At the DFT-r2SCAN level, TaHfB4 in P6/mmm, no. 191 shows a density of states N(E) averaged over approximately E_F ± 0.2 eV of 0.205 states/eV per atom.